DFT results

β-Si₃N₄ (P6₃/m), B-B pair (BSi–BSi), charge -1, spin 1/2, about Cs symmetry, nucleus: N with 3 Si at 1.72 to 1.73 Å, 2.83 Å from the atom with the most spin, mean of 2 alike by hybrid DFT (HSE06) => isotropic ¹⁴N hfcc 3.79 MHz, axial part b of the ¹⁴N hyperfine interaction (A∥ = a_iso + 2b) 3.10 MHz, quadrupolar coupling constant CQ for nitrogen-14 -1.85 MHz, ηQ 0.07, ∫(ρ↑ − ρ↓) dV over the atom's Voronoi cell 0.051 electrons, atomic s spin population ρs (PAW sphere) 0.002 electrons